First-principles data

Within GGA-PBEsol, the band of the bend of OH bonded to Si (2 modes per cell) at the reacting site after the step O-H* + Si(nPr)(OMe)3 → O-Si(nPr)(OMe)2* + MeOH on a-SiO₂ (4.1 OH/nm²) (1.5 nm² cell) (remark: not checked against measurements; one small patch, and a learned potential made the glass; the product may have lower forms; rough, from few k-points) is found to have an in-plane IR intensity per cell (x + y) of 300 km/mol.
Within GGA-PBEsol, the band of the scissor of SiH2 bonded to two Si (one mode per cell) at the reacting site before the step H* + H* → H2(g) (with one atom from each of two neighbouring top atoms that aren't dimerised (SiH-H and GeH-H); each site atom also has an outer H) on hydrogen-covered 2×1 silicon (001) surface (2.4 nm² cell) (remark: not checked against measurements; rough, from few k-points) is found to have an in-plane IR intensity per cell (x + y) of 7.5 km/mol.
Within rev-vdW-DF2, the band of the umbrella of CH3 bonded to N (4 modes per cell) at the reacting site after the step Hf(NEtMe)4 → Hf(NEtMe)3* + NEtMe* on bare (0001)-oriented β-Si₃N₄ surface (1.5 nm² cell) (remark: not checked against measurements; the product may have lower forms) is found to have an IR band intensity per simulation cell (electric field along the surface normal) of 4.0 km/mol.